Calculated properties

An O atom (neighbours Zn at 1.95 Å (which has 4 O), Zn at 1.99 Å (5 O), Zn at 2.07 Å (4 O), In at 2.08 Å (5 O)) in amorphous InGaZnO4 (a-InGaZnO4) (defect-free, quenched sample 5, 1 eV broadening, energy scale calibrated to ZnO's measured peak) was studied in LAK with a full core hole on r²SCAN geometries (remark: not checked against measurements; a learned potential made the glass), where its absolute height of the 1st of 3 peaks in the oxygen K-edge absorption spectrum equals 0.98 Mb, its oxygen K-edge photoabsorption cross section at peak 2 of 3 equals 0.85 Mb and its O K-edge NEXAFS cross section at the 3rd of 3 maxima equals 0.51 Mb.